Calculated properties

| Compound | Space group | Method | Remark | Excess enthalpy over a mechanical mixture of Pm-3m FeIr3 and Pm-3m CrIr3 [meV/atom] |
|---|---|---|---|---|
| trigonal Ir9FeCr2 | P-3m1 | BLYP | doubtful: it includes the strain energy of another functional's geometry | -2.207 |